Computed values

(2×1)-reconstructed Si(100) surface with each dimer capped by one OH and one H and all OH on the same side of the row, band of the N-C stretch of CH3 bonded to N (mixed with the N-C stretch of CH2 bonded to C and N; skeletal bend at Hf bonded to three N and O; the higher in wavenumber of 2 such; 2 modes per cell) at the reacting site after the step O-H* + Hf(NEtMe)4 → O-Hf(NEtMe)3* + HNEtMe, 1.2 nm² cell
functional: rev-vdW-DF2
remark: the product may have lower forms
harmonic freq. (intensity-weighted avg.): 1136 cm⁻¹